First-principles data

r2SCAN+rVV10 predicts that cubic perovskite BaNbO3 (Pm-3m) has a density of 6.76 g/cm³, an energy above competing phases of -28 meV/atom, a cohesive energy of 6.70 eV/atom and a states at Fermi level of 0.25 per eV per atom.
r2SCAN+rVV10 predicts that Cs2LiSbCl6 (Fm-3m) has a density of 3.57 g/cm³, an energy above competing phases of -3 meV/atom and a cohesive energy of 3.25 eV/atom.